First-principles data

At the r2SCAN level, an O vacancy near the interface of orthorhombic HfO2(100) on amorphous SiO2 (1.9 Å into the amorphous SiO2 from interface 1, at a site bonded to 2 Si) (remark: one site in one model; one charge is only metastable; the same calculation in HSE06 missed its lab check) shows an ε(+1/0) − E_VBM (orthorhombic HfO2) of -0.18 eV.

At the rev-vdW-DF2 level, the reaction Cu(hfac)(cod)* → Cu(CF3C(O)CC(CF3)O)(cod)* + H* on Al-terminated θ-CuAl2(001) precovered with 1.6 hfac per nm² (1.83 nm² cell, cod: 1,5-cyclooctadiene, hfac: hexafluoroacetylacetonate) (remark: this method missed its lab check on clean surfaces' barriers; the surface itself rearranges; the layer rearranges into a higher form than its reference, and a lower one may exist; the clean surface was searched harder than the layer; it binds differently on the clean surface) shows a ΔE_TS relative to the clean surface (gas-phase reference for both) of 0.77 eV.